First-principles data

Formula	Symmetry	System	Functional	Remark	Result
MoAlO2	R-3m	at 4 GPa	rSCAN	-	N(E) within ~0.2 eV of EF 0.252 states/eV per atom; mean Fermi velocity ⟨vF⟩ 6.759 10⁵ m/s
Li3NpS4	Pmmm	-	DFT (LDA)	doubtful: it includes the strain energy of another functional's geometry	ΔE relative to the Fmmm configuration 100.3 meV atom⁻¹
PtTi4Al5	P4/m	ε_[001] = +2.4%, uniaxial	SevenNet-l3i5 (machine-learned potential)	doubtful: it relaxed to a cell whose proportions differ from the given one's by over 8%	E_strained − E_unstrained 2.441 meV atom⁻¹; axial stress under uniaxial loading (tensile positive) 1.884 GPa
Ru5Pt4	I4/mmm	+2% uniaxial strain along [110]	PBEsol+DMFT	-	maximum long-time d-shell magnetic moment in the paramagnetic phase 0.166 Bohr magnetons; max. instantaneous d moment 1.600 Bohr magnetons; mass enhancement factor 1.175
Co2Ga2Se5	P-3m1	at 1.5 gigapascals	v2-sregTM	-	spin polarization ratio near the Fermi energy 99.19 %; maximum atom-resolved spin moment 1.122 Bohr magnetons
Hf2VS2Se4	Cm	(001) plane strained biaxially by +2%, remaining dimensions unchanged	HSE06+D3(BJ)	-	net spin moment 0.11 Bohr magnetons per atom
Mn2Pd3Ni	C2/m	-	DFT-PBEsol	-	mean bond length between the Mn site and its 12 nearest neighbours 2.702 Å
Rb2CaMgSb2	P-4m2	ε_[001] = +1%, uniaxial	evGW0@r²SCAN	-	theoretical energy gap 2.19 eV
Cu2CdSiSe2Te2	Fmm2	(100) biaxial strain, ε = -0.75%	DFT-HSE06	-	atomic volume 25.2 Å³ per atom
Hg3Mg5S7Se	P3m1	(0001) biaxial strain, ε = -2%	rSCAN	-	theoretical minimum direct band gap 0.889 eV
Pt4Fe4Ga	I4/mmm	-	HSEsol	-	net spin moment 1.53 Bohr magnetons per atom
CaCuZn2Se4	I-42m	+2.4% uniaxial strain along [110]	optB86b-vdW	doubtful: the average over energy may be far from the value at the Fermi level itself, and can even change the other way	N(E) within ~0.2 eV of EF 0.961 states/eV per atom
Sc2PtPdGa2	P-6m2	on the lattice of Ti2PtPdGa2	HSEsol	-	N(E) within ~0.2 eV of EF 0.270 states/eV per atom
MnTcF6	Fm-3m	spin-restricted	WC	doubtful: it includes the strain energy of another functional's geometry	energy difference ΔE with respect to the ferromagnetically initialised state 3076 meV per Mn atom
YScNb3C4	Cm	(001) biaxial strain, ε = +2.4%	DFT-HSE06	-	atomic volume 13.9 Å³ per atom
Sc2Rh4TlAl	P4/mmm	-	vdW-DF3-opt1	-	atomic volume 15.6 Å³ per atom